Simulation summary

HfIn$_2$I$_6$ (#148) was studied in r2SCAN+rVV10, where its cell volume per atom equals 39.8 Å^3/atom.
Within HSE06, WSn$_3$O$_6$ (#15) (remark: the crystal is unstable) is found to have a decomposition energy per O$_2$ released of 4.84 eV per molecule.
The (131) surface of TiIr (Cmmm) was studied in r2SCAN, where its work function Φ equals 4.12 eV.
Zn$_3$SeS$_2$ (#36) was studied in HSE06, where its computed E$_g$ (direct) equals 3.15 eV and its computed E$_g$^SOC equals 3.08 eV.
Within DD-r2SCANH with spin-orbit coupling, 2H delafossite AlAuO$_2$ is found to have a DD-r2SCANH minimum direct gap minus fundamental gap of 0.78 eV.
A (112) slab of Nd$_2$SrSe$_4$ (#122) was studied in r2SCAN+rVV10, where its γ$_{surf}$ equals 0.82 J/m2.
Within r2SCAN+rVV10, C$_2$H$_6$P$_2$S$_6$ (#14) is found to have a total magnetic moment per atom of 0.00 μ_B/atom.
Th$_2$CN (#166) was studied in r2SCAN, where its surface energy γ of the lowest-energy face in its most stable termination equals 0.99 J/m2 and its work function Φ for the most stable facet and termination equals 1.77 eV.
Within r2SCAN+rVV10, the (331) surface of Na2TlSb (Fm-3m) is found to have a γ$_{surf}$ of 0.47 J/m2.
Within r2SCAN, Ga$_5$AuU (#123) is found to have a lowest antisite pair formation energy of 0.81 eV.
Within r2SCAN, a (201) slab of Ni$_4$FeGd (#65) is found to have a γ$_{surf}$ of 2.05 J/m2.
Within r2SCAN+U, ScCuBa$_2$O$_4$ (#123) is found to have an elongation of the equilibrium crystal shape of 1.19, a flatness of the minimum-surface-energy crystal shape of 1, a Wulff area ratio A$_{hkl}$/A$_{total}$ for the dominant form of 46 %, an average surface energy γ$_{avg}$ of the Wulff particle of 0.94 J/m2, an E$_{form}$ (5 nm NP) of -2.745 eV atom⁻¹ and a sphericity of the Wulff shape of 0.95.